Computed values

[rev-vdW-DF2] C6H12N2PdS4 [P-1], at 3 GPa: direction-averaged hole mass m_h (harmonic mean) = 2.217 mₑ
[DFT-LDA] C5H9NO6S [P-1] (remark: doubtful): direction-averaged hole mass m_h (harmonic mean) = 6.826 mₑ
[DFT (PBEsol)] fcc Rn: direction-averaged hole mass m_h (harmonic mean) = 1.554 mₑ
[r2SCAN meta-GGA] C₃H₆CrN₂O₆ [No. 11], -2.25% biaxial strain parallel to (001) (remark: doubtful): direction-averaged hole mass m_h (harmonic mean) = 4.596 mₑ
[vdW-DF-cx] HfPbN₂ [No. 129], in the unit cell of BaHfN₂: direction-averaged hole mass m_h (harmonic mean) = 0.313 mₑ
[HSE06 hybrid DFT] cubic BaZrO3 [Pm-3m], -1% biaxial strain in the (110) plane (remark: doubtful): direction-averaged hole mass m_h (harmonic mean) = 1.193 mₑ
[r2SCAN meta-GGA] FeKF₆ [No. 148], in the unit cell of KOsF₆: direction-averaged hole mass m_h (harmonic mean) = 3.753 mₑ, maximum local spin moment = 2.509 μB, median optical transition energy = 4.830 eV
[HSE06 hybrid DFT] GeO₂ [No. 14] (remark: doubtful): direction-averaged hole mass m_h (harmonic mean) = 6.052 mₑ
[SCAN+rVV10] pyrochlore In₂Si₂O₇, pressure: 10 GPa: direction-averaged hole mass m_h (harmonic mean) = 1.560 mₑ
[r²SCAN+D4] Cd3Be5S4Se4 [P3m1], at 12 GPa: direction-averaged hole mass m_h (harmonic mean) = 0.419 mₑ
[mTASK] HgCa₂C₃N₆ [No. 12]: direction-averaged hole mass m_h (harmonic mean) = 0.912 mₑ
[DFT (PBEsol)] Zn₅SnS₃TeSe₂ [No. 8] (remark: doubtful): direction-averaged hole mass m_h (harmonic mean) = 0.348 mₑ
[r2SCAN meta-GGA] C₁₂H₂₈NiP₂Se₄ [No. 14], pressure: 3 GPa (remark: doubtful): direction-averaged hole mass m_h (harmonic mean) = 7.314 mₑ
[MN15-L] CdK₂SiS₄ [No. 121]: direction-averaged hole mass m_h (harmonic mean) = 1.532 mₑ
[r2SCAN meta-GGA] CsIBr [No. 8] (remark: doubtful): direction-averaged hole mass m_h (harmonic mean) = 0.698 mₑ
[optB88-vdW] ZnPbTe₂ [No. 160], -1% biaxial strain parallel to (0001): direction-averaged hole mass m_h (harmonic mean) = 0.411 mₑ
[rVV10] C6H8Cl6Cu2N4 [P-1], -2.4% biaxial strain in the (001) plane (remark: not the ground state; doubtful: the gap is so narrow that the bands may be inverted): direction-averaged hole mass m_h (harmonic mean) = 1.437 mₑ
[r2SCAN meta-GGA] GaTlLi₂Se₄ [No. 121]: direction-averaged hole mass m_h (harmonic mean) = 0.405 mₑ
[rVV10] C₁₀H₄N₂S₂ [No. 2], pressure: 4 GPa: direction-averaged hole mass m_h (harmonic mean) = 1.195 mₑ
[r²SCAN+D3(BJ)] Pt₂ZrSe₆ [No. 12], +2.4% biaxial strain parallel to (001): direction-averaged hole mass m_h (harmonic mean) = 0.480 mₑ, ΔE vs. the undeformed cell = 5.952 meV atom⁻¹, half-trace of the in-plane stress tensor (compression negative) = 1.735 GPa
[r²SCAN+rVV10] GeSnSSe₃ [No. 8]: direction-averaged hole mass m_h (harmonic mean) = 0.471 mₑ
[r2SCAN meta-GGA] MnRb₂Br₄ [No. 69]: direction-averaged hole mass m_h (harmonic mean) = 1.718 mₑ, maximum local spin moment = 4.467 μB
[r2SCAN meta-GGA] Mn2RuC6As6 [P-31m] (remark: not the ground state; doubtful): direction-averaged hole mass m_h (harmonic mean) = 0.978 mₑ
[r²SCAN+rVV10] C₃H₂₀N₄Se₁₀ [No. 42], in the unit cell of C₃H₂₀N₄S₁₀ (remark: doubtful): direction-averaged hole mass m_h (harmonic mean) = 2.050 mₑ
[MS-PBEl] C₈H₆I₂N₂ [No. 29]: direction-averaged hole mass m_h (harmonic mean) = 2.386 mₑ
[r²SCAN-L] PbCsGeO₃F [No. 187]: direction-averaged hole mass m_h (harmonic mean) = 1.135 mₑ
[DFT (PBEsol)] TaNa₂CsTeSe₃ [No. 8]: direction-averaged hole mass m_h (harmonic mean) = 0.913 mₑ
[r²SCAN+D3(BJ)] C₃ClN [No. 11], pressure: 3 GPa: direction-averaged hole mass m_h (harmonic mean) = 1.073 mₑ
[mBJ] C₁₀H₁₂O₈ [No. 2], pressure: 6 GPa (remark: doubtful): direction-averaged hole mass m_h (harmonic mean) = 8.422 mₑ
[rev-vdW-DF2] SnGeSSe [No. 6], sheared by +0.75% between the [100] and [001] axes: direction-averaged hole mass m_h (harmonic mean) = 0.279 mₑ, ΔE vs. the undeformed cell = 0.077 meV atom⁻¹, τ_shear = 0.130 GPa
[HSE12] BiCaAsO₆ [No. 149] (remark: doubtful): direction-averaged hole mass m_h (harmonic mean) = 5.068 mₑ
[DFT (PBEsol)] Cd2Al2SiGeO8F2 [C2]: direction-averaged hole mass m_h (harmonic mean) = 3.920 mₑ, Hill shear modulus = 52.75 GPa, E_Hill = 139.7 GPa, Hill-averaged Poisson ratio = 0.325, longitudinal wave velocity of the polycrystalline aggregate = 6.266 km s⁻¹